formula, space group, system, functional, remark, result
Cs6O2BrI, P4/mmm, -, SevenNet-0 (machine-learned potential), without LO-TO splitting, ω_max(Γ) 224 cm-1
CdZn₂P₂, P4̄2m, -, PET-OMat-S (machine-learned potential), without LO-TO splitting, ω_max(Γ) 353 cm-1
ordered Cs₀.₅Na₀.₅I, P3̄m1, using the CsInI₂ cell parameters, PBE, without LO-TO splitting, ω_max(Γ) 119 cm-1
TiVO₄, P4̄2₁m, "-3% uniaxial deformation along [001], cell otherwise fixed", WC, -, calculated electronic band gap 0.00 eV